## CrCd₃Te₄ [P4̄3m, #215], at the lattice parameters of CrCu₃Te₄
HSE results
mean density of states in a window of roughly ±0.2 eV centred on EF: 0.292 states/eV per atom
spin polarisation of the electronic states near the Fermi level: 85.85 %
largest on-site spin moment: 4.043 μB

## Y₂RuPt₃Si₄ [P4̄m2, #115]
r²SCAN results
volume: 16.9 A^3/atom

## Hf₂V₃Cu [R3̄m, #166]
MACE-MPA-0 (machine-learned potential) results
ΔEf: 0.01 eV/atom

## NaAgBaCoV₂O₈ [P3m1, #156]
revTPSS results
magnetic moment: 0.21 μB/atom